We ran r2SCAN+rVV10 on CdMg3Se6Sn2 (space group No. 99) and found that its V/N is 27.7 Å^3/atom.

We ran GFN1-xTB (tight binding) on AlAsInP (space group No. 156) (-3% [1-100] uniaxial strain) and found that its V/N is 23.1 Å^3/atom.

When Cu7Nb (space group No. 225) (+0.8% biaxial strain parallel to (001)) is calculated with SevenNet-0 (machine-learned potential), the V/N is 13.2 Å^3/atom.

When C10H8As3O6V (space group No. 5) is calculated with rVV10, the V/N is 13.0 Å^3/atom.

When Al2FeMgRh4 (space group No. 123) is calculated with r2SCAN+rVV10, the V/N is 13.4 Å^3/atom.

When Co2La6Pt (space group No. 162) is calculated with HISS, the V/N is 33.9 Å^3/atom.

When FeHfPd6 (space group No. 123) (-2.4% biaxial strain parallel to (001)) is calculated with DFT-PBEsol, the V/N is 14.4 Å^3/atom.

When TiZr2Cu (space group P4mm) is calculated with LAK, the V/N is 19.7 Å^3/atom.